Simulation summary

Task: estimate the DFT (r2SCAN) result for Bi2AgPd8 in Immm, orthorhombic.
Answer: ωp 4.40 eV, root mean square (RMS) electron velocity on the Fermi surface 5.82 ×10⁵ m/s, ρ0 × λ 15.5 ×10⁻¹⁶ Ω m², lowest plasma frequency ωp 4.06 eV, largest principal plasma frequency 4.99 eV and resistivity scaling figure of merit ρλ for the best axis 12.4 ×10⁻¹⁶ Ω m²

Q: What does r2SCAN+rVV10 give for DyPSeS3 in P-1?
A: The number of electrons in occupied 5d states per Dy atom is 1.8, the number of electrons in occupied 3p states per P atom is 2.8, the number of electrons in occupied 4p states per Se atom is 4.4, the barycentre of the filled part of the Se 4p band referenced to the valence band edge Ev is -1.95 eV, the number of electrons in occupied 3p states per S atom is 4.5 and the barycentre of the filled part of the S 3p band referenced to the valence band edge Ev is -2.44 eV.

Task: estimate the r2SCAN+rVV10 result for ThAg2BaBr8 in P-1, triclinic.
Answer: Th-site Vzz 16.3 ×10²¹ V/m², η of the EFG at Th 0.97, magnitude of CQ(Th) 1227 MHz and highest zero-field quadrupole resonance frequency of the Th nuclei 326 MHz

Task: estimate the r2SCAN+rVV10 result for La5AsTe5 in C2/m, monoclinic.
Answer: mean atoms-in-molecules (AIM) charge on La 1.63 e, mean atoms-in-molecules (AIM) charge on As -1.82 e and mean atoms-in-molecules (AIM) charge on Te -1.27 e

Q: What does DFT (r2SCAN) give for In4Rh2CaSr in Amm2, orthorhombic?
A: The mean Bader atomic volume of strontium is 18.9 Å³, the mean Bader atomic volume of calcium is 14.8 Å³, the mean Bader atomic volume of rhodium is 24.7 Å³ and the mean Bader atomic volume of indium is 25.4 Å³.

Q: What does hybrid DFT (HSE06) give for AuBi3O7 in C2221, orthorhombic?
A: The calculated band-gap energy is 0.05 eV.

Task: estimate the r2SCAN+rVV10 result for C16H20Cl2CuN8O6 in P-1.
Answer: number of electrons in occupied 2p states per N atom 3.1, barycentre of the filled part of the N 2p band referenced to the valence band edge Ev -5.13 eV, number of electrons in occupied 1s states per H atom 0.6, barycentre of the filled part of the H 1s band referenced to the valence band edge Ev -5.61 eV, number of electrons in occupied 3p states per Cl atom 5.6 and barycentre of the filled part of the Cl 3p band referenced to the valence band edge Ev -1.78 eV

Q: What does DFT (r2SCAN) give for AlY4SbS9 in Aea2, orthorhombic?
A: The mean Bader atomic volume of yttrium is 14.6 Å³, the mean Bader atomic volume of aluminum is 5.2 Å³, the mean Bader atomic volume of antimony is 21.8 Å³ and the mean Bader atomic volume of sulfur is 27.3 Å³.

Task: estimate the DFT (r2SCAN) result for Mg3PdO8B2 in C2/m, monoclinic.
Answer: ratio of bulk modulus to shear modulus 1.98, longitudinal acoustic velocity 7.94 km s⁻¹, shear sound velocity 4.36 km s⁻¹, average sound velocity 4.86 km s⁻¹, Debye temperature 680 K and minimum lattice contribution to the thermal conductivity 2.0 W/m-K

Task: estimate the DFT (r2SCAN) result for PdMg2Ca8 in C2/m, monoclinic.
Answer: reflectivity at 450 nm 48 %, reflectivity at 550 nm 70 %, reflectivity at 633 nm 73 % and reflectivity at 650 nm 73 %

Task: estimate the r2SCAN+rVV10 result for NpCeAsO in P21, monoclinic.
Answer: net spin moment 1.47 Bohr magnetons per atom

Q: What does r2SCAN+U give for Ni2BiBP2O10 in P21/m, monoclinic?
A: The largest local spin moment inside an integration sphere is 1.73 Bohr magnetons and the altermagnetic stabilisation energy, min E_other − min EAM is -2.8 meV per magnetic atom.